## tetragonal MnCoNi6 [P4/mmm, No. 123], under uniaxial strain of +3% in the [001] direction, other dimensions fixed
PET-OMat-S (machine-learned potential) results
total energy per atom referenced to zero strain: 7.605 meV per atom
uniaxial stress (+ tensile, − compressive): 7.233 GPa

## rock-salt lithium chloride, biaxially strained by +1% in the (001) plane
CHGNet 0.3.0 (machine-learned potential) results
total energy per atom referenced to zero strain: 0.565 meV per atom
mean biaxial stress (tension positive): 0.458 GPa

## t-tellurium, under uniaxial strain of -0.75% in the [11-20] direction
DFT (PBEsol) results
total energy per atom referenced to zero strain: 0.201 meV per atom
uniaxial stress (+ tensile, − compressive): -0.244 GPa

## Ba2ZrSnO6 [Fm-3m], -0.75% uniaxial strain along [111]
rigid-ion Morse (force field) results
total energy per atom referenced to zero strain: 0.582 meV per atom
uniaxial stress (+ tensile, − compressive): -1.726 GPa

## rhombohedral AlGaZnO4 [R3m, No. 160], under uniaxial strain of +3% in the [11-20] direction
DFT (PBE) results
total energy per atom referenced to zero strain: 3.535 meV per atom
uniaxial stress (+ tensile, − compressive): 3.624 GPa

## InGaAlP3 [P3m1], -3% biaxial strain in the (0001) plane, other dimensions held
DFT (PBE) results
total energy per atom referenced to zero strain: 23.87 meV per atom
mean biaxial stress (tension positive): -5.990 GPa

## gallium selenide, two-dimensional (2D) nanosheet, biaxial in-plane strain ε = +2%
DFT (PBEsol) results
total energy per atom referenced to zero strain: 6.294 meV per atom
average in-plane stress (tensile positive): 1.719 N/m

## tetragonal Fe9Co5Ni2 [P4/mmm, No. 123], under uniaxial strain of -3.6% in the [100] direction, other dimensions fixed
MEAM (force field) results
total energy per atom referenced to zero strain: 11.76 meV per atom
uniaxial stress (+ tensile, − compressive): -9.432 GPa